DFT results

compound & space group & case & method & remark & surface energy [J/m^2] \\
\hline
fluorite-type CoSi$_{2}$ & Fm$\bar{3}$m, No. 225 & (110) surface, 9.5 Å film & PET-OMat-S (machine-learned potential) & - & 1.64 \\
zirconium titanium silicide (ZrTiSi$_{2}$) & Pmc2$_{1}$, No. 26 & (010) surface, 5.1 Å film & DFT-LDA & doubtful: it includes the strain energy of another functional's geometry & 2.61 \\